r2SCAN gives the (001) surface of V8Mo4Cr (space group C2/m) (9.1 Å film) a DOS near EF (about ±0.2 eV) of 0.991 states/eV per atom.

PBEsol predicts that the (010) facet of Ni2TaTiSi2 (space group Amm2) (d_slab = 3.9 Å) has a DOS near EF (about ±0.2 eV) of 1.116 states/eV per atom.

HISS gives Fe7Si (space group I4/mmm) a DOS near EF (about ±0.2 eV) of 0.324 states/eV per atom, a spin polarization near the Fermi level of -32.71 % and a maximum atom-resolved spin moment of 2.960 μ_B.

r2SCAN gives the (100) facet of Pd2Co5 (space group C2/m) (d_slab = 8.4 Å) a DOS near EF (about ±0.2 eV) of 0.847 states/eV per atom, a spin polarization near the Fermi level of -65.55 % and a maximum atom-resolved spin moment of 2.155 μ_B.

HISS gives the (100) facet of SnGaAu4Sb2 (space group I4/mmm) (d_slab = 11.2 Å) a DOS near EF (about ±0.2 eV) of 0.352 states/eV per atom.

rMGGAC predicts that a film with its surfaces parallel to the (100) planes of IrPTe (~10 Å thick, indexed on the ordered crystal's axes, outermost Te replaced by S) has a DOS near EF (about ±0.2 eV) of 0.339 states/eV per atom.

LDA gives Rh3Mn2Mg (space group P4/mmm) a DOS near EF (about ±0.2 eV) of 0.873 states/eV per atom, a spin polarization near the Fermi level of 72.02 % and a maximum atom-resolved spin moment of 3.161 μ_B.

HSEsol+SOC predicts that Ti2MoAl (space group P4/mmm) has a DOS near EF (about ±0.2 eV) of 0.446 states/eV per atom and an average electron speed at the Fermi level of 4.722 10⁵ m/s.

LDA predicts that the (0001) facet of Au3Pd3Sc (space group R-3) (d_slab = 9.3 Å) has a DOS near EF (about ±0.2 eV) of 0.443 states/eV per atom.

LDA predicts that the (100) surface of Mg2Au2Ag3 (space group C2/m) (13.2 Å film) has a DOS near EF (about ±0.2 eV) of 0.277 states/eV per atom.

HSE06 predicts that a film with its surfaces parallel to the (100) planes of Sn2AgRh2 (~11 Å thick, indexed on the ordered crystal's axes, outermost Rh replaced by Co) has a DOS near EF (about ±0.2 eV) of 0.260 states/eV per atom, a spin polarization near the Fermi level of -11.04 % and a maximum atom-resolved spin moment of 1.918 μ_B.

r2SCAN gives Cu4Pd (space group C2/m) a DOS near EF (about ±0.2 eV) of 0.303 states/eV per atom.

r2SCAN+rVV10 predicts that Ru2VMg (space group P4/mmm) has a DOS near EF (about ±0.2 eV) of 0.652 states/eV per atom and an average electron speed at the Fermi level of 3.975 10⁵ m/s.

optB88-vdW predicts that the (010) facet of Au2La3Si4 (space group C2/m) (d_slab = 6.4 Å) has a DOS near EF (about ±0.2 eV) of 0.637 states/eV per atom.

r2SCAN+SOC predicts that InCaSrN (space group Cmcm) has a DOS near EF (about ±0.2 eV) of 0.300 states/eV per atom.

rVV10 predicts that NiRu2 (space group Cmcm) has a DOS near EF (about ±0.2 eV) of 1.140 states/eV per atom.

r2SCAN gives the (110) surface of MgRhCuSn (space group F-43m) (4.4 Å film) (remark: doubtful) a DOS near EF (about ±0.2 eV) of 0.555 states/eV per atom.

HSE06 predicts that the (110) facet of RhMoTaTi (space group F-43m) (d_slab = 8.8 Å) has a DOS near EF (about ±0.2 eV) of 0.515 states/eV per atom.

r2SCAN+rVV10 gives the (100) facet of CoRuSc4 (space group I422) (d_slab = 12.5 Å) a DOS near EF (about ±0.2 eV) of 0.743 states/eV per atom.

HSE12 predicts that the (10-10) facet of ZnCuHf (space group P-62m) (d_slab = 5.8 Å) has a DOS near EF (about ±0.2 eV) of 0.616 states/eV per atom.

LDA predicts that Al3ZnMg3Ge2 (space group P-62m) has a DOS near EF (about ±0.2 eV) of 0.243 states/eV per atom.

r2SCAN predicts that Ag3Au2 (space group Fdd2) has a DOS near EF (about ±0.2 eV) of 0.264 states/eV per atom.

MS-PBEl predicts that a two-dimensional (2D) nanosheet of PtHf3S4Te4 (space group P2/m) (thickness 1 layer) has a DOS near EF (about ±0.2 eV) of 0.267 states/eV per atom.

PBEsol predicts that the (110) surface of Sr3YZn4 (space group P4/mmm) (13.2 Å film) has a DOS near EF (about ±0.2 eV) of 0.843 states/eV per atom.

r2SCAN gives Au4Pd2Ba (space group I4/mmm) a DOS near EF (about ±0.2 eV) of 0.341 states/eV per atom.

PBEsol gives the (100) facet of PtFe2Mn (space group I4/mmm) (d_slab = 7.2 Å) (remark: not the ground state) a DOS near EF (about ±0.2 eV) of 1.188 states/eV per atom, a spin polarization near the Fermi level of -19.48 % and a maximum atom-resolved spin moment of 3.888 μ_B.

r2SCAN+rVV10 gives Ni2TaHf3 (space group Fmm2) a DOS near EF (about ±0.2 eV) of 0.816 states/eV per atom.

r2SCAN predicts that the (010) facet of RbO2F2 (space group C2/m) (d_slab = 6.6 Å) has a DOS near EF (about ±0.2 eV) of 0.378 states/eV per atom.

PBEsol+SOC gives the (100) surface of Hf2IrCo2 (space group P4/mbm) (9.9 Å film) (remark: doubtful: the run may have ended in a false, metastable or unconverged electronic or spin state) a DOS near EF (about ±0.2 eV) of 1.246 states/eV per atom and a maximum atom-resolved spin moment of 0.001 μ_B.

MS-B86bl gives the (10-10) facet of RhSr6Sb2 (space group P-62m) (d_slab = 22.5 Å) a DOS near EF (about ±0.2 eV) of 0.617 states/eV per atom.

rMS-RPBEl predicts that the (110) facet of HgSb2 (space group I4_1/amd) (d_slab = 6.2 Å) (remark: doubtful) has a DOS near EF (about ±0.2 eV) of 0.679 states/eV per atom.

WC gives the (010) facet of AlAuCaSr (space group Amm2) (d_slab = 8.7 Å) a DOS near EF (about ±0.2 eV) of 0.821 states/eV per atom.